Computed values

crystal & space group & case & functional & remark & result \\
\hline
Ba$_2$Ca$_2$SbBiS & I4mm, #107 & - & MACE-MPA-0 (machine-learned potential) & - & shear modulus (VRH average) 19.74 GPa; Hill Young's modulus E$_H$ 48.32 GPa; single-crystal elastic constant C11 69.39 GPa; single-crystal elastic constant C12 12.12 GPa; single-crystal elastic constant C13 8.98 GPa; single-crystal elastic constant C33 64.31 GPa \\
Mg$_5$Zr$_4$ intermetallic & I4/mmm, #139 & (100) face, film thickness 9.8 Å & rMS-RPBEl & doubtful: it includes the strain energy of another functional's geometry & E$_{surf}$ 1.06 J/m^2 \\
ordered Cs$_{1.5}$Rb$_{0.5}$NaAs(11$\bar{2}$0) & P3m1, #156 & film thickness 13.5 Å & PBEsol & - & conduction band minimum below the vacuum level 2.42 eV \\
NbSn2S4Se2 & C2/m & sheet, 1 layer & HISS & - & DOS within ~0.2 eV of E$_F$ 0.161 states/eV per atom \\
FrSeO$_2$F(010) & P2$_1$/m, #11 & film thickness 13.2 Å & sX-LDA & - & calculated minimum direct energy gap 4.860 eV \\
lanthanum platinum gallium nitride LaPtGaN & P4/nmm, #129 & neutral gallium antisite on the platinum site (Ga$_{Pt}$), calculated in a cell of 32 atoms & r²SCAN & - & mean radial shift ⟨Δr⟩ of the defect's first neighbours (negative if inward) 0.007 Å; max. displacement of host atoms 0.069 Å \\
ordered La$_2$Br$_{2.5}$Cl$_{0.5}$(010) & C2/m, #12 & film thickness 6.0 Å & r²SCAN & - & DOS within ~0.2 eV of E$_F$ 0.646 states/eV per atom \\
Au$_9$CuIn$_2$ intermetallic & P4/mmm, #123 & substitutional gallium on the gold site (Ga$_{Au}$) (site 4 of 4), 1-in-18 replacement & PBEsol & - & DOS within ~0.4 eV of E$_F$ 0.291 states/eV per atom \\
ordered Zr$_{0.5}$Ti$_{1.5}$N(010) & Amm2, #38 & film thickness 10.4 Å & r2SCAN+SOC & - & WF 3.61 eV \\
niobium sulfide Nb$_3$S$_4$ & P6$_3$/m, #176 & substitutional bromine on the sulfur site (Br$_{S}$) (6-fold site), 4.17% Br-doped & HSE06 & - & DOS within ~0.4 eV of E$_F$ 0.283 states/eV per atom \\
Ca$_8$PdAu$_5$ intermetallic & I$\bar{4}$, #82 & neutral nitrogen interstitial (N$_{i}$), 28-atom host supercell, chemical potentials taken from the elemental phases & r²SCAN & - & formation energy E$_f$ -0.72 eV \\
yttrium manganese chromium silicide YMnCrSi$_2$ & I$\bar{4}$m2, #119 & neutral carbon interstitial (C$_{i}$), calculated in a cell of 25 atoms & TM & - & DOS within ~0.4 eV of E$_F$ 0.579 states/eV per atom; spin polarization P close to the Fermi level 4.40 %; cell spin magnetic moment 5.199 Bohr magnetons; largest single-site spin moment (m$_{max}$) 2.922 Bohr magnetons \\